silicon, Co$_{\mathrm{i}}$-B$_{\mathrm{Si}}$ complex, charge-state-specific ground-state geometry
functional: DD-r²SCAN
relaxation volume in charge state 0: -13.5 Å³
rate of change of formation energy with (001) in-plane biaxial tensile strain at charge 0: 105 meV/%
dE_f/dε for uniaxial stress ∥ [110] (ε > 0 in tension, q = 0, min. over orientations): 38 meV/%
dE_f/dε for uniaxial stress ∥ [110] (ε > 0 in tension, q = 0, max. over orientations): 61 meV/%

ligand-exchange reaction [Ag(H$_{2}$O)$_{5}$]⁺ + NH$_{2}$OH → [Ag(NH$_{2}$OH)(H$_{2}$O)$_{3}$]⁺ + 2 H$_{2}$O in aqueous solution, ligand, in any protonation state: hydroxylamine
functional: PBE0-D3(BJ)/SMD//B3LYP-D4 with no outer waters
remark: the same calculation in ωB97M-V/SMD missed its lab check; the method's mean absolute error on like measurements is 8.8 log units; a structure keeps a stray imaginary mode
log₁₀ K$_{bind}$ (25 °C): 6.2

bond scission in CH$_{3}$NCH* giving CH$_{3}$N* and CH* on the Si-terminated (111) facet of CoSi$_{2}$ bearing 13.5 Si adatoms per nm², periodic surface cell of 1.12 square nanometres
functional: r²SCAN+rVV10//rev-vdW-DF2
remark: not checked against measurements; the surface itself rearranges
reaction energy at infinite separation of the adsorbed species: -1.08 eV

pseudomorphic tantalum on vanadium (100), 3-monolayer film
functional: r²SCAN+rVV10
remark: the slab's magnetism may be an artefact
work function Φ: 4.67 eV
shortest adlayer–V(substrate) interatomic distance, first adlayer: 2.71 Å
average Bader charge of the first-layer atoms: -0.14 e
unsigned Hirshfeld spin moment per atom in the outermost layer: 0.00 μ_B
top-layer d-band center, ε$_{d}$ − E$_{F}$: 0.82 eV

4H-silicon carbide, Ir$_{\mathrm{C}}$, 4H polytype, quasicubic carbon site, +1 charge state
functional: HSE06
remark: from a small supercell, whose images affect the defect strongly
smallest eigenvalue of the on-site force-constant matrix of Ir: 28.7 eV/Å²
on-site force constant of Ir along the intermediate principal axis: 28.7 eV/Å²
on-site force constant of Ir along the stiffest direction: 29.5 eV/Å²

amorphous 5:1:6 indium-gallium-zinc oxide, O atom (bonded to 3 In and 1 Zn; 3.69 Å from the defect) at an O vacancy (charge 0; the missing O was bonded to 2 In, 1 Ga and 1 Zn; nearest metals Ga at 1.6 Å, In at 1.8 Å, Zn at 2.3 Å, In at 2.7 Å and In at 3.5 Å)
functional: r2SCAN
remark: such values missed their lab check; a learned potential made the glass
C_Q(¹⁷O): 2.41 MHz
EFG tensor asymmetry: 0.72

monoclinic gallium oxide, H$_{\mathrm{i}}$-N$_{\mathrm{O}}$ complex, charge +1, spin 1/2, on the O site with 3 Ga at a mean 1.87 Å, about C1 symmetry, nucleus: Ga with 3 O at 1.83 to 1.87 Å and 1 N at 1.89 Å, 1.89 Å from the atom with the most spin
functional: DD-PBE0 on HSE06 geometries
remark: this charge is never the stable one; the isotropic part lacks core polarization
isotropic hyperfine parameter a(⁶⁹Ga): -121 MHz
b(⁶⁹Ga) (axial hf term, A∥ = a + 2b): 2.84 MHz

amorphous Si3N4 with 4.3 NH2 and 4.3 NH per nm², reaction [C2H3O2]* + Mo(NtBu)2(NMe2)2 → NMe2* + [C2H3O2]Mo(NtBu)2(NMe2) (Mo(NtBu)2(NMe2)2 = bis(tert-butylimido)bis(dimethylamido)molybdenum) at a full inhibitor layer of acetic acid (bound by AcOH + NH2* → C2H3O2* + NH3; 4.3 per nm²), 1.16 nm² cell, gas at 10 Pa
functional: transition-state theory on rev-vdW-DF2//r²SCAN+rVV10
remark: not checked against measurements; an unconfirmed saddle; crowded by its periodic images; its edge-sharing tetrahedra may be unusually reactive; one patch of a glass that a learned potential made; other bonds change too; the slab has a lower form; with estimated vibrations
log10(k/s⁻¹) from the adsorbed state at 250 °C: -12.0